1. tetragonal Cd4Te3Se(103) surface (I-42m): r²SCAN+rVV10 surface energy 0.52 J/m²
2. tetragonal CaTiO3(310) surface (I4/mcm): r²SCAN+rVV10 surface energy 1.51 J/m²
3. CdGa2SnO6 (R3), (11-26) surface: r²SCAN surface energy 1.23 J/m²
4. A15 Ti3Ir(221) surface: r²SCAN surface energy 2.22 J/m²